Formula, Space group, Theory, Remark, Highest phonon wavenumber at q = 0 (without LO–TO splitting) [cm-1]
orthorhombic Mg3Ni2Cu, Cmmm, EAM (force field), without LO-TO splitting, 310